First-principles data

| compound | symmetry | system | method | remark | result |
|---|---|---|---|---|---|
| ferroelectric Pca2_1 Hf0.5Zr0.5O2(001) film sandwiched between N-terminated HfN(111) electrodes under short-circuit conditions | - | 8 cation planes thick, ordered alloy, rock-salt HfN strained to fit the film, abrupt single-domain model, polarization counted from cubic fluorite, planes counted from the interface that the polarization points away from | r²SCAN+rVV10 | not checked against measurements; the electrode is strained by up to 5.3%; an electrode reconstructed | Bader charge averaged over the cations in cation plane 7 2.64 e; Bader charge averaged over the cations in cation plane 8 2.54 e |
| reaction Mo((CH3)3CN)2(N(CH3)2)2* → Mo((CH3)3CN)2(N(CH3)2)* + N(CH3)2* on Mo(321) precovered with 1.8 (CH3)3CN per nm² | - | 1.67 nm² cell | rev-vdW-DF2 | - | Mo–N distance in the transition state, breaking bond 2.70 Å; abs(ν_imag) at the TS, rigid slab 167 1/cm; Bader charge on the adsorbate in the transition state (net) -1.74 e; ZPE correction to E_a,fwd -0.13 eV |
| F_N near the Al2O3/GaN(0001) interface | - | 6.2 Å into the GaN from interface 1, the Ga face, (0001), of GaN against Al2O3 | HISS | one site in one model; a metastable level in HSE06; the same calculation in HSE06 missed its lab check | energy of the +2/+1 transition level relative to the valence-band edge of GaN 3.32 eV; energy of the +1/0 transition level relative to the valence-band edge of GaN 2.84 eV |
| FE KNbO3 (tetragonal, P4mm, (001) orientation) between the Ir-terminated faces of two IrAl(001) electrodes shorted together | - | 16 cation planes thick, ending in NbO2 below and KO above, CsCl-type IrAl strained to fit the film, abrupt single-domain model, polarized toward the top interface | PBEsol with a finer k-mesh on r²SCAN+rVV10 geometries | the same calculation in HSE06 missed its lab check; the electrode is strained by up to 6.1%; sensitive to the k-mesh; carriers spilled into the film in r2SCAN+rVV10, so barriers and fields reflect a pinned band edge, not the interface | electron barrier height for polarization directed away from the interface 0.06 eV; electron injection barrier at the electrode to which the polarization points -0.17 eV; hole barrier height for polarization directed away from the interface 1.49 eV; depth of the valence-band maximum below the electrode Fermi level (P toward the interface) 1.72 eV |
| amorphous phase of InGaZnO4 (270 K/ps quench) | - | O atom (bonded to 2 Ga and 1 Zn; 3.34 Å from the defect) at an O vacancy with one H 2.3 Å away (charge -1; as H on metal; the missing O was bonded to 2 In and 2 Zn; the metals nearest to the vacant site are Zn at 1.6 Å, In at 1.8 Å, Zn at 1.9 Å, In at 2.3 Å and Ga at 3.4 Å) | r²SCAN | not checked against measurements; a learned potential made the glass; it may ionize in a larger cell; metals trap two of the electrons, and in HSE06 such forms are almost never as stable as charge +1; without the cell's charged background, about 0.2 eV higher per unit of positive charge; with the core hole its sign may differ | initial-state chemical shift of the O 1s binding energy from its mean in the defect-free film 0.02 eV; initial-state chemical shift of the O 1s XPS binding energy from the same atom's defect-free value -0.07 eV |
| amorphous HfO2 on monolayer WSe2 | - | Se atom (bonded to 1 O at 1.72 Å and 3 W at 2.49 to 2.54 Å; 1.7 Å from the defect's centre; 1.4 Å into the monolayer WSe2 from the interface) at an O dangling bond (backed by one Hf) (charge +1; 0.3 Å into the amorphous HfO2 from the interface) in a stack | PBEsol ΔSCF on HSE06+D3(BJ) geometries | atoms' shifts narrowly missed their lab check; one small model of the interface; includes a wider rearrangement of the stack; atoms move off their sites | defect-induced shift in the Se 3d binding energy of the same atom 1.96 eV; initial-state contribution to the Se 3d core-level shift relative to the same atom without the defect 2.07 eV; final-state contribution to the Se 3d core-level shift relative to the same atom without the defect -0.11 eV |
| hydroxylated monoclinic HfO2(-111), with 2.3 terminal OH and 2.3 bridging OH per nm² | - | O atom (in Cl2OV; bonded to V, and to Hf of the surface) of the adsorbed product of the step O-H* + VOCl3 → O-VOCl2* + HCl, coverage 0.76 per nm² | HSE06 ΔSCF on r²SCAN+rVV10 geometries | not checked against measurements; the product may have lower forms | ΔBE(O 1s) vs. O bonded to V in VOCl3(g) -2.72 eV |
| amorphous oxide with a metal composition of In:Ga:Zn = 5:1:6 | - | O atom (bonded to 2 In and 1 Zn; 3.18 Å from the defect) at interstitial H (charge -1; as H on metal; nearest metals Zn at 1.6 Å, Zn at 1.7 Å, In at 3.1 Å, In at 3.4 Å and Zn at 3.4 Å) | r²SCAN | such values missed their lab check; a learned potential made the glass; usually not the lowest form at this charge; includes a lasting rearrangement of the glass | ¹⁷O quadrupolar coupling constant C_Q 4.33 MHz; η_Q 0.63 |
| O-site Cl in amorphous In-Zn mixed oxide ([In]:[Zn] = 1:3) | - | at an O site originally bonded to Zn at 1.92 Å, Zn at 2.15 Å, In at 2.17 Å, In at 2.43 Å | HSE06 (relaxed in HSE06) | a learned potential made the glass; not checked against measurements; one site in one model; includes a lasting rearrangement of the glass | Fermi level, counted upwards from the conduction band minimum, at which the ion takes two electrons and parts into a neutral O vacancy and a distant ion (charge +1) 0.83 eV |
| monoclinic tungsten trioxide (WO3) | P21/c | Ni interstitial defect (Ni_i) | DD-RSH-CAM | a lower state may be missing; a charge may not be stable; this method missed its lab check on levels | zero-phonon energy for electron capture at a centre of charge +3 2.82 eV; structural relaxation energy after a defect of charge +3 captures an electron 2.02 eV |
| the reaction Cu(acac)* → Cu* + acac* on Al/Cu-terminated η2-CuAl(001) (axes b < c < a) | - | acac: acetylacetonate | harmonic transition-state theory on r²SCAN+rVV10//rev-vdW-DF2 | the same calculation in rev-vdW-DF2 missed its lab check on barriers | log10 of the forward rate constant in s⁻¹ at 200 °C 6.7; log10 of the forward rate constant in s⁻¹ at 300 °C 8.1; log10 of the forward rate constant in s⁻¹ at 400 °C 9.1; lg(k_rev/s⁻¹) at 300 °C, site-normalised, unit coverages 8.4 |
| Sc/Mo co-substituted anatase TiO2 with 2 Sc and 1 Mo on the Ti sublattice per 16 f.u. | - | lowest arrangement found, stress-free | LDA | the same calculation in r2SCAN+rVV10 missed its lab check; the rutile cell can't hold a distortion that may lower it; these methods wrongly put other TiO2 phases below rutile | energy relative to rutile -24.3 meV per formula unit |